Computed values

gaseous Ir(CO)3(NO)⁻ (doublet, anion of: tricarbonyl(nitrosyl)iridium) was studied in ωB97X-D3(BJ), where its Hirshfeld spin population on the nitrosyl ligand equals 1.00. Within ωB97X-D3(BJ), gaseous Co(CO)(NO)(N2)⁺ (doublet, cation of: carbonyl(dinitrogen)(nitrosyl)cobalt) is found to have a Hirshfeld spin population on the nitrosyl ligand of -0.82 and a Hirshfeld spin population on the dinitrogen ligand of 0.02. gaseous Co(CO)(NO)(SMe2)⁺ (doublet, cation of: carbonyl(dimethyl sulfide)(nitrosyl)cobalt) was studied in ωB97X-D3(BJ), where its Hirshfeld spin population on the nitrosyl ligand equals -0.84 and its Hirshfeld spin population on the dimethyl sulfide ligand equals 0.03. gaseous Co(CO)2(NO)(NH3)⁻ (doublet, anion of: amminedicarbonyl(nitrosyl)cobalt) was studied in ωB97X-D3(BJ) (remark: the ion is at best metastable), where its Hirshfeld spin population on the nitrosyl ligand equals 1.49 and its Hirshfeld spin population on coordinated ammonia equals 0.03.